Simulation summary

Within PET-MAD-S 1.6 (machine-learned potential), tetragonal lead titanate (P4mm, No. 99) ((110) plane strained biaxially by +3%) is found to have an energy relative to the unstrained structure of 12.33 meV per atom and an average in-plane stress (tensile positive) of 4.782 GPa.
epsilon-gallium selenide (+2.4% uniaxial deformation along [11-20], cell otherwise fixed) was studied in PET-OMAD-S+D3(BJ) (machine-learned potential), where its energy relative to the unstrained structure equals 3.756 meV per atom and its uniaxial stress σ (positive in tension) equals 2.148 GPa.
Within RPBE, wurtzite BeTe (P63mc) (+0.75% biaxial strain in the (0001) plane) is found to have an energy relative to the unstrained structure of 0.842 meV per atom and an average in-plane stress (tensile positive) of 0.966 GPa.
B1 cadmium telluride (ε_[110] = -0.75%, uniaxial) was studied in PET-OMat-S (machine-learned potential), where its energy relative to the unstrained structure equals 0.242 meV per atom and its uniaxial stress σ (positive in tension) equals -0.358 GPa.
Within DFT (LDA), O8ScTa2Y (P2, No. 3) (ε_[100] = +0.75%, uniaxial) is found to have an energy relative to the unstrained structure of 0.382 meV per atom and a uniaxial stress σ (positive in tension) of 1.323 GPa.
O6Si2Ti (C222, No. 21) ((001) in-plane biaxial strain of +1.5%, no out-of-plane cell relaxation) was studied in MACE-MPA-0 (machine-learned potential), where its energy relative to the unstrained structure equals 5.126 meV per atom and its average in-plane stress (tensile positive) equals 3.368 GPa.
Al4Ni3Pt (Cmmm, No. 65) (+1.5% [001]/[010] shear strain) was studied in MACE-MPA-0 (machine-learned potential), where its energy relative to the unstrained structure equals 0.910 meV per atom and its τ equals 1.529 GPa.
I4MnPb (R-3m, No. 166) ((0001) plane strained biaxially by +1%) was studied in PET-OMat-S+D3(BJ) (machine-learned potential), where its energy relative to the unstrained structure equals 0.956 meV per atom and its average in-plane stress (tensile positive) equals 0.404 GPa.
Within DFT (PBEsol), HgSeTeZn (R3m, No. 160) ((10-10) in-plane biaxial strain of -3%, no out-of-plane cell relaxation) is found to have an energy relative to the unstrained structure of 20.45 meV per atom and an average in-plane stress (tensile positive) of -4.021 GPa.
Within CHGNet 0.3.0 (machine-learned potential), GdFeO3-type bismuth nickelate ((001) plane strained biaxially by +2%) is found to have an energy relative to the unstrained structure of 5.260 meV per atom and an average in-plane stress (tensile positive) of 3.058 GPa.
Within PET-OMat-S (machine-learned potential), Hf3N6Nb2Si (P-3m1, No. 164) (ε_[11-20] = +1.5%, uniaxial) is found to have an energy relative to the unstrained structure of 1.305 meV per atom and a uniaxial stress σ (positive in tension) of 2.379 GPa.
Within PET-MAD-S 1.6 (machine-learned potential), Bi2ClO4Y (P4/mmm, No. 123) (ε_[001] = +2.25%, uniaxial) is found to have an energy relative to the unstrained structure of 1.976 meV per atom and a uniaxial stress σ (positive in tension) of 1.689 GPa.
Within MACE-MPA-0 (machine-learned potential), BaSnGe3O9 (P-6c2) (+3.6% biaxial strain in the (10-10) plane) is found to have an energy relative to the unstrained structure of 20.10 meV per atom and an average in-plane stress (tensile positive) of 5.508 GPa.
Hf3N6NbTi2 (Amm2, No. 38) (+2.25% [001]/[010] shear strain) was studied in PET-OMat-S (machine-learned potential), where its energy relative to the unstrained structure equals 2.533 meV per atom and its τ equals 3.384 GPa.
monoclinic Cr3Se4 (C2/m, No. 12) (ε_[010] = -2%, uniaxial) was studied in MACE-MPA-0 (machine-learned potential), where its energy relative to the unstrained structure equals 2.349 meV per atom and its uniaxial stress σ (positive in tension) equals -1.873 GPa.
Co2GeNi2Si3 (Pm, No. 6) ((001) plane strained biaxially by -0.5%) was studied in GFN1-xTB (tight binding), where its energy relative to the unstrained structure equals 0.296 meV per atom and its average in-plane stress (tensile positive) equals -0.911 GPa.
Within rev-vdW-DF2, AuO2F6 (P-1) (+4.5% biaxial strain in the (001) plane) is found to have an energy relative to the unstrained structure of 1.784 meV per atom and an average in-plane stress (tensile positive) of 0.573 GPa.
C2HfN6Nb7 (Pmm2, No. 25) ((100) plane strained biaxially by -2.4%) was studied in PET-OMat-S (machine-learned potential), where its energy relative to the unstrained structure equals 28.89 meV per atom and its average in-plane stress (tensile positive) equals -18.05 GPa.
zinc-blende gallium antimonide (F-43m, No. 216) (ε_[111] = +3%, uniaxial) was studied in PET-OMAD-S (machine-learned potential), where its energy relative to the unstrained structure equals 6.486 meV per atom and its uniaxial stress σ (positive in tension) equals 2.437 GPa.
HfNb3O8 (Immm) (+3.6% biaxial strain in the (010) plane, other dimensions held) was studied in MACE-MPA-0 (machine-learned potential), where its energy relative to the unstrained structure equals 48.46 meV per atom and its average in-plane stress (tensile positive) equals 16.00 GPa.
Within rigid-ion Morse (force field), Cu2O (cuprous oxide) (Pn-3m, No. 224) ((110) in-plane biaxial strain of +2.4%, no out-of-plane cell relaxation) is found to have an energy relative to the unstrained structure of 9.986 meV per atom and an average in-plane stress (tensile positive) of 4.818 GPa.
Within PBE+D3(BJ), In2S6Zn3 (P3m1, No. 156) ((0001) plane strained biaxially by +3.6%) is found to have an energy relative to the unstrained structure of 17.78 meV per atom and an average in-plane stress (tensile positive) of 3.406 GPa.
GeSi4Sn (Imm2, No. 44) ((001) plane strained biaxially by -0.75%) was studied in DFT (PBEsol), where its energy relative to the unstrained structure equals 1.142 meV per atom and its average in-plane stress (tensile positive) equals -1.050 GPa.
Within Tersoff (force field), SiGe (R-3m) (-1% uniaxial strain along [11-20]) is found to have an energy relative to the unstrained structure of 0.971 meV per atom and a uniaxial stress σ (positive in tension) of -1.449 GPa.